At the r2SCAN + spin-orbit coupling level, Ge1 S2 Sn1 [P21/m] shows a VB spin splitting of 0.00 meV, a linear spin-splitting coefficient for holes of 0.00 eV Å, a magnitude of the conduction-band spin splitting of 0.00 meV and a spin-splitting coefficient αCB of 0.00 eV Å.